{"compound": "lithium tellurate", "space_group": "P4122, tetragonal", "method": "r²SCAN", "remark": "signs depend on the cell's orientation", "ionic contribution to the electro-optic coefficient r41 [pm/V]": -0.04}
{"compound": "strontium nickel iridium oxide (Sr3NiIrO6)", "space_group": "R-3c, rhombohedral", "method": "PBEsol+U", "remark": "without LO-TO splitting", "maximum zone-center phonon frequency (no LO-TO splitting) [1/cm]": 645}
{"compound": "strontium calcium telluride (SrCa2Te3)", "space_group": "Immm, orthorhombic", "method": "r2SCAN+SOC", "S_undoped(900 K) [μV/K]": -240}
{"compound": "La3YSc4O12", "space_group": "Pm", "system": "at 600 K", "method": "r²SCAN", "lattice thermal conductivity (kL) [W/(m·K)]": 2.2, "kL (no isotope scattering) [W/(m·K)]": 2.2, "lattice contribution to the thermal conductivity with 100 nm grains [W/(m·K)]": 1.8, "lattice thermal diffusivity αL [mm²/s]": 0.72, "ρc_v [MJ/(m³ K)]": 2.99, "anharmonic phonon linewidth as a percentage of phonon frequency (weighted by heat capacity)": 6.5}
{"compound": "barium niobium oxide (BaNb4O6)", "space_group": "P4/mmm, tetragonal", "method": "r²SCAN", "average phonon frequency of the Ba atoms [1/cm]": 99, "average phonon frequency of the Nb atoms [1/cm]": 221, "average phonon frequency of the O atoms [1/cm]": 422}
{"compound": "AgIn3As2S2", "space_group": "P-4m2", "method": "r2SCAN+SOC", "remark": "The undoped crystal's own electrons and holes change the coefficient by 10 μV/K or more up to 10¹⁸ per cm³ at 300 K, up to 10¹⁹ at 600 K and up to 10²⁰ at 900 K, and the second set's often at heavier doping and lower temperature too. Those values, of which some even have their sign reversed, hang on the gap, and on giving electrons and holes the same relaxation time. r2SCAN usually makes a gap too narrow. HSE06 gives these bands a gap of 0.66 eV", "S_undoped(300 K) [μV/K]": -272, "S_undoped(600 K) [μV/K]": -142, "S_undoped(900 K) [μV/K]": -109}
{"compound": "cesium cerium telluride (CsCeTe4)", "space_group": "P4/nbm, tetragonal", "system": "temp. 300 K", "method": "r2SCAN+rVV10", "third-order force as a percentage of the second-order force for classical thermal displacements": 24, "four-phonon scattering as a percentage of all scattering of heat-carrying phonons": 7, "wave-like tunneling share of κL in percent": 9}
{"compound": "Dy-Pt-Ga compound DyPtGa", "space_group": "Pnma, orthorhombic", "method": "r²SCAN", "ρa(300 K) [μΩ-cm]": 28, "ρb(300 K) [μΩ-cm]": 32, "ρ (I ∥ c) at 300 K [μΩ-cm]": 52}